Crystal  Symmetry  Functional  Remark  Heat of formation [eV atom⁻¹]
Li3H2F  P-3m1  PET-MAD-S 1.6 (machine-learned potential)  -  -1.36
Li<sub>3</sub>Nb<sub>3</sub>Fe<sub>2</sub>OsSn<sub>3</sub>  Imm2  GGA-PBEsol  -  -0.29
In<sub>3</sub>P<sub>2</sub>As  Imm2  optB88-vdW  -  -0.23
SnSi<sub>4</sub>C<sub>2</sub>Ge<sub>3</sub>  Imm2  r²SCAN  -  0.28
In<sub>2</sub>Ga<sub>4</sub>N<sub>4</sub>SbAs  C2  GGA-PBEsol  -  -0.09
ordered ZnSe<sub>0.25</sub>Te<sub>0.75</sub>  R3m  PET-OMat-S (machine-learned potential)  -  -0.52
CaBiS<sub>2</sub>Br  C2/m  MACE-MPA-0 (machine-learned potential)  -  -1.29
K<sub>2</sub>SrCdBiSb  I2<sub>1</sub>2<sub>1</sub>2<sub>1</sub>  GGA-PBEsol  -  -0.56
Ca<sub>3</sub>Sn<sub>2</sub>PbSe<sub>6</sub>  C2/m  PET-MAD-S 1.6 (machine-learned potential)  -  -1.40
GaAl4As2Sb3  I-4m2  TM  -  -0.13
Y<sub>3</sub>CoAl<sub>3</sub>Sn<sub>2</sub>  P-62m  optB88-vdW  -  -0.66
KIrS<sub>2</sub>  R-3m  LDA  -  -0.56
ZnSnF<sub>6</sub> (zinc hexafluorostannate)  R-3  r²SCAN  -  -2.32
Cu<sub>5</sub>Ga  Cmmm  r²SCAN  doubtful: it includes the strain energy of another functional's geometry  -0.07
Nb<sub>2</sub>VMn<sub>3</sub>  P4/mmm  GGA-PBEsol  -  -0.17
Ti<sub>2</sub>CuIn  P4/mmm  HSE06  doubtful: it includes the strain energy of another functional's geometry  -0.17
Mg2AlNbO6  I4/m  HSE06  -  -2.72
Ge<sub>3</sub>Pb<sub>6</sub>C  R3m  GGA-PBEsol  -  0.62
Pb<sub>7</sub>SnS<sub>8</sub>  P4/mmm  rVV10  doubtful: it includes the strain energy of another functional's geometry  -0.66
SrLaIr  Cmcm  r²SCAN  -  -0.47
Rh<sub>3</sub>Al  Pm-3m  vdW-DF2  -  -0.46
ordered In<sub>0.8</sub>Al<sub>0.2</sub>N  R3m  GGA-PBEsol  -  -0.21
RbH<sub>2</sub>SeI  Pmma  GGA-PBEsol  -  -0.65
Ti3ReNi2  P4/mmm  MS-B86bl  -  -0.42